Calculated properties

When monoclinic Sc2IrNi2Pt (space group C2/c) is calculated with HSE06 (remark: doubtful: it includes the strain energy of another functional's geometry), the energy relative to the ordered C2/m structure is 16.27 meV/atom.